| Formula | Case | Functional | Remark | Stable charge state with the Fermi level at the VBM of orthorhombic HfO2 [e] | Favoured charge state with the Fermi level at the conduction band edge of orthorhombic HfO2 [e] |
|---|---|---|---|---|---|
| an O vacancy near the interface of orthorhombic HfO2(100) on amorphous Al2O3 | 2.8 Å into the orthorhombic HfO2 from interface 2, at a site bonded to 4 Hf | TASK | one site in one model; shallow levels aren't counted; a nearby site is lower; a lower state of another sort isn't counted | 2 | -2 |
| V_O–NH complex near the o-HfO2(100)/a-SiO2 interface | 0.7 Å into the orthorhombic HfO2 from interface 1 | DFT-r2SCAN | one site in one model; shallow levels aren't counted; the passivant doesn't stay bonded at the defect; includes a wider rearrangement of the stack; its depth differs with its charge | 5 | 0.00 |